{"formula": "SrTiN2", "sg": "P4/nmm", "case": "at 600 K", "xc": "DFT (r2SCAN)", "Λ_median of heat-carrying phonons [nm]": 9.9, "median v_g (heat carriers) [km/s]": 3.3, "median relaxation time τ of the heat carriers [ps]": 3.8}
{"formula": "gray Se", "case": "at 300 K", "xc": "r2SCAN+rVV10", "Λ_median of heat-carrying phonons [nm]": 12, "median v_g (heat carriers) [km/s]": 1.8, "median relaxation time τ of the heat carriers [ps]": 6.3}